DFT results

The reaction HfCp(NMe2)3 → C11H22HfN3* + H* (by C-H scission, on the surface's metal atoms; HfCp(NMe2)3 = (cyclopentadienyl)tris(dimethylamido)hafnium) on (2×1) oxygen-covered W(110) surface (½ ML in threefold sites) (1.13 nm² cell) was studied in r²SCAN+rVV10 (remark: crowded by its periodic images), where its Bader charge of the reacting W atom at the transition state equals 0.51 e, its Bader charge of the reacting C atom at the transition state equals 0.16 e and its Bader charge of the reacting H atom at the transition state equals -0.19 e.